First-principles data

We ran r2SCAN+rVV10 on Ge2Si2C (Cm) and found that its average volume per atom is 17 A^3/atom.
When monoclinic MgCdHg3O5 (Cm, #8) is calculated with MACE-MPA-0 (machine-learned potential), the average volume per atom is 14 A^3/atom.